Calculated properties

A vacant copper site (Va_Cu) in AlBeCuHgTe4 (I-4, no. 82) was studied in a hydrogen-like model (on r2SCAN's band mass) (remark: a hydrogen-like estimate), where its acceptor transition level relative to the valence band maximum equals 0.04 eV and its distance of the deepest charge transition level from the closer band edge equals 0.04 eV.
Within r2SCAN+rVV10, SrCu2Te2 (Pnma) is found to have a mass density of 6.47 g cm⁻³, a signed distance to the hull of all other phases (positive above) of 59 meV atom⁻¹ and a cohesive energy of 3.84 eV/atom.
the (010) β-Li3O4Ta surface was studied in HSE06, as a correction to r2SCAN, where its EA (HSE06) equals 1.01 eV and its HSE06 ionisation potential (IP) for the lowest-energy facet equals 7.30 eV.
Within r2SCAN, NaS2Se2SnSr4 (Pmmn, no. 59) is found to have a net magnetization of 0.00 Bohr magnetons per atom.
A palladium-on-silver substitution (Pd_Ag) in Ag3S6Sb2Sc (R3, no. 146) was studied in the study of a defect (r2SCAN+rVV10, against HSE06's band edges), where its defect formation energy E_f (EF at midgap, most favorable chemical potentials) equals 0.47 eV.
Within r2SCAN, La3NbO7 (Pnma, no. 62) is found to have a G of 61 GPa and a Young's modulus of elasticity of 154 GPa.
Within r2SCAN, a neutral vacant manganese site (Va_Mn) in MnSe3V2 (P6_3/mmc, no. 194) (under manganese-rich conditions) is found to have a formation enthalpy of 1.05 eV.
B2HfO5 (P2_1/c, no. 14) was studied in PBE0, where its V/N equals 8.5 Å³/atom.